Cr$_2$Ra$_3$S$_6$ in R-3c | r2SCAN | calculated E$_g$ 1.28 eV
pyrite-type SnO2 in Pa-3 | HSE06 | calculated E$_g$ 2.68 eV; vs experiment: SnO2 (P42/mnm): band gap = 3.47 eV (298 K)